Calculated properties

La4RhSn4 [C2/m]; r²SCAN; mass density 7.08 g/cm^3; energy relative to competing phases 30 meV atom⁻¹; atomization energy per atom 4.70 eV per atom; electronic density of states at the Fermi level N(E_F) 0.72 per eV per atom